First-principles data

Compound, Symmetry, Functional, Result
Sr2GaSnN, No. 11, r2SCAN+rVV10, Sn 5p orbital occupancy per atom 3.6; occupied Sn 5p band center relative to the Fermi level -1.93 eV; N 2p orbital occupancy per atom 4.6; occupied N 2p band center relative to the Fermi level -2.79 eV
La3AgIn3, No. 12, r2SCAN, formation energy per atom -0.58 eV atom⁻¹
C7H11ClCuN2O, P-1, r2SCAN+rVV10, ⟨q_Bader⟩(N) -0.84 e; ⟨q_Bader⟩(H) 0.06 e; ⟨q_Bader⟩(Cu) 1.09 e; ⟨q_Bader⟩(C) 0.25 e; ⟨q_Bader⟩(O) -1.13 e; ⟨q_Bader⟩(Cl) -0.64 e
Li2SnGeSe4, No. 8, r2SCAN+rVV10, zz component of the Li electric-field-gradient tensor in its principal axis system 0.15 ×10²¹ V/m²; (V_xx − V_yy)/V_zz at the Li site 0.16; Li quadrupolar coupling constant C_Q (absolute value) 0.145 MHz; highest ν_NQR(Li) 0.073 MHz; zz component of the Sn electric-field-gradient tensor in its principal axis system -9.27 ×10²¹ V/m²; (V_xx − V_yy)/V_zz at the Sn site 0.36
Hf2Co3Zn, R-3m, r2SCAN, magnetic moment per atom 0.55 μ_B/atom
W5Mo3, No. 123, r2SCAN, ρ × λ (worst axis) 9.24 ×10⁻¹⁶ Ω m²
TiBi4, No. 72, r2SCAN+rVV10, formation energy per atom -0.05 eV atom⁻¹
ZrCoZn4, Pmma, r2SCAN, magnetic moment per atom 0.00 μ_B/atom
Sc6CuIn5, Cmmm, r2SCAN, ⟨q_Bader⟩(Sc) 1.31 e; ⟨q_Bader⟩(Cu) -1.23 e; ⟨q_Bader⟩(In) -1.33 e
CaZn3Ga, I4mm, r2SCAN, d_NN(Zn–Ga) 2.47 Å; NN Zn–Zn separation 2.53 Å; d_NN(Ca–Ga) 3.22 Å
YMgPt4Si2, No. 38, r2SCAN, real part of the dielectric function at 633 nm 0.76; imaginary permittivity ε″ at 633 nm 17
K3Yb(PO4)2, C2/m, r2SCAN, effective hole mass parallel to b 4.7 mₑ; hole effective mass at 19° from [10−1] 5.4 mₑ; hole effective mass at 20° from the normal to the ab plane 14 mₑ
NaMoO2(PO4), No. 14, r2SCAN, ⟨q_Bader⟩(Na) 0.91 e; ⟨q_Bader⟩(Mo) 2.88 e; ⟨q_Bader⟩(P) 3.89 e; ⟨q_Bader⟩(O) -1.28 e
CsTlCoBr4, No. 11, r2SCAN+U+rVV10, d_NN(Co–Br) 2.40 Å; d_NN(Tl–Br) 3.27 Å; d_NN(Cs–Br) 3.53 Å
K4Nb2OS10, No. 29, r2SCAN + spin-orbit coupling, hole-band spin splitting 0.00 meV; valence-band spin-splitting coefficient α 0.07 eV Å; conduction-band spin splitting 0.00 meV
K2H(BH4), No. 44, r2SCAN shifted to the HSE06 gap, index of refraction along a at a wavelength of 589 nm 1.62; index of refraction along b at a wavelength of 589 nm 1.62; real part of the refractive index for E ∥ c at 589 nm 1.63